Calculated properties

Al4TeSeS2 (space group P3m1, no. 156), +0.5% biaxial strain parallel to (0001) by hybrid DFT (HSE06) → theoretical energy gap 1.1 eV